Calculated properties

crystal  system  functional  total net spin on carbon atoms [electrons]  total net spin on hydrogen atoms [electrons]  total net spin on silicon atoms [electrons]
4H-SiC  vacancy-hydrogen pair (V_{C}–H_{i}), 4H polytype, quasi-cubic carbon site, 0 charge state, spin-1/2, approximately Cs symmetry  DD-PBE0 on HSE06 geometries  0.26  0.15  0.59